First-principles data

Crystal; Space group; Case; Functional; Remark; Specific surface energy [J m-2]
hexagonal NiFe; P-6m2, No. 187; (11-20) face, slab thickness = 7.4 Å; PBE; doubtful: it includes the strain energy of another functional's geometry; 2.16